First-principles data

crystal, symmetry, case, theory, remark, vacuum work function [eV]
CoCu2, P-6m2, "(11-20) surface, 3.7 Å film", DFT-HSE06, -, 4.1
Au4Ca3Ge2(001) slab, "C2/m, No. 12", 15.9 Å film, SOGGA, -, 3.6
MgNi2Si2Y(10-10) slab, "P-3m1, No. 164", 10.5 Å film, vdW-DF-cx, -, 4.4
Ca3Rh(100) slab, "Pnma, No. 62", 7.6 Å film, DFT-PBEsol, -, 2.7
PPd2Sn(001) slab, "Pnma, No. 62", 13.6 Å film, DFT-r2SCAN, -, 4.6
Pd3Se2(100) slab, "Cmcm, No. 63", 3.6 Å film, vdW-DF-C09, -, 5.1
CoFe4Si(101) slab, "P4/mmm, No. 123", 10.6 Å film, DFT-HSE06, -, 3.8
AsLa2Se(001) slab, "I4_1/amd, No. 141", 9.1 Å film, r2SCAN+SOC, -, 2.7
MoPt3Pd3, P63/m, "(0001) surface, 6.7 Å film", vdW-DF-cx, -, 5.4
Hf4NbZn5(101) slab, "P4/mmm, No. 123", 9.8 Å film, DFT-r2SCAN, -, 4.0
In4SnTe5, I4/mmm, "(100) surface, 8.8 Å film", BEEF-vdW, -, 4.7
BiSc3Te2, -, "thin (001)-oriented layer, about 12 Å thick (on the ordered crystal's own axes)", DFT-PBEsol, -, 3.4
cobalt monoboride(110) slab, "I4_1/amd, No. 141", 5.2 Å film, DFT (LDA), -, 5.6
Ir2Si, Pnma, "(001) surface, 15.3 Å film", N12, -, 4.8
MnFe6Ge6, P6/mmm, "(10-11) surface, 11.3 Å film", DFT-r2SCAN, doubtful, 4.5
Ca2I6Mn, -, "neutral V_{Mn} defect in a sheet, 36-atom cell", DFT-r2SCAN, -, 6.6